Calculated properties

1. amorphous indium gallium oxide with an atomic In:Ga ratio of 2:1, O atom (bonded to 2 In and 1 Ga; 2.61 Å from the defect) at interstitial H (charge +1; as a hydroxyl; nearest metals Ga at 2.3 Å, Ga at 2.5 Å, In at 2.7 Å, In at 3.1 Å and In at 3.3 Å): HSE06 on r2SCAN geometries (remark: such values missed their lab check; a learned potential made the glass; includes a lasting rearrangement of the glass) ¹⁷O C_Q 3.80 MHz